Calculated properties

1. NbSiAs (P4/nmm), Ta_Nb center, 1 in 8: AM05 electronic density of states near the Fermi level (within about 0.4 eV) 0.246 states/eV per atom
2. niobium ruthenium nitride Nb₃RuN₄ (P3m1), Sn_Nb center (site 1 of 3), under -0.75% of biaxial strain in the (0001) plane, 16.7% Sn: DFT (PBEsol) electronic density of states near the Fermi level (within about 0.4 eV) 0.454 states/eV per atom
3. Nb₂TaCN₂ (Immm), Ta_Nb× center, 30-atom cell: DFT (r2SCAN) (remark: doubtful: the cells may differ in a second way, such as a distortion that only some of them made, so their differences needn't come from the stated change) electronic density of states near the Fermi level (within about 0.4 eV) 0.353 states/eV per atom
4. fluorite-type In₂Au, V_Au× center, 24-atom cell: optB88-vdW electronic density of states near the Fermi level (within about 0.4 eV) 0.355 states/eV per atom
5. Ru-Ga compound Ru₃Ga (P6₃/mmc), Ru_Ga× center, 24-atom cell: DFT (PBEsol) electronic density of states near the Fermi level (within about 0.4 eV) 1.222 states/eV per atom
6. tungsten molybdenum silicide WMoSi₄ (Pmmn), V_Mo× center, 24-atom cell: DFT (LDA) (remark: doubtful: the average over energy may be far from the value at the Fermi level itself, and can even change the other way) electronic density of states near the Fermi level (within about 0.4 eV) 0.161 states/eV per atom
7. Co-Cu compound Co₇Cu₃ (Amm2), Ni_Co center (site 6 of 7), 7.14% Ni: DFT (PBE) electronic density of states near the Fermi level (within about 0.4 eV) 0.891 states/eV per atom, spin polarisation in the vicinity of the Fermi level -60.94 %, M_tot per cell 21.4 μ_B, maximum local spin moment 1.629 μ_B
8. tantalum molybdenum nitride TaMoN (P4/nmm), C_N center, 1 in 8: LAK electronic density of states near the Fermi level (within about 0.4 eV) 0.245 states/eV per atom